Computed values

At the HSE level, Ga2AlP2Sb in Cm shows a lattice parameter along the a axis of 13.35 angstrom, a unit cell dimension b of 4.019 angstrom, a lattice parameter c of 5.687 angstrom, a ρ of 4.217 g/cc, an average nearest-neighbor distance of 2.411 angstrom and a mean separation ⟨d⟩ between aluminum and its 4 closest neighbors of 2.457 angstrom.
According to PET-OMAD-S (machine-learned potential), TaHf3CN3 in Pm-3m has a lowest zone-center optical phonon frequency (negative if imaginary) of 74.98 cm^-1.
At the PET-OMAD-S (machine-learned potential) level, OsSi4As4 in P1 shows a lowest zone-center optical phonon frequency (negative if imaginary) of 131.2 cm^-1.
According to GGA-PBEsol, 2H-SiC in P63mc (-1.6% uniaxial strain along [1-100]) has a lowest zone-center optical phonon frequency (negative if imaginary) of 251.4 cm^-1, a Tr(κL)/3 at room temperature of 528.1 W/(m K), a lattice thermal conductivity perpendicular to the c axis at room temperature of 557.9 W/(m K), a lattice thermal conductivity κL along c at room temperature of 468.7 W/(m K) and an orientation-averaged phonon thermal conductivity at room temperature for isotopically pure material of 601.8 W/(m K). When unstrained SiC (6H, P63mc) is measured, the thermal conductivity is 273 W/(m K) (single crystal, along c, 300 K, semi-insulating). When unstrained SiC (phase not stated) is measured, the thermal conductivity is 500 W/(m K) (approximate). When unstrained SiC (α, P63mc) is measured, the thermal conductivity is 490 W/(m K) (in the basal plane).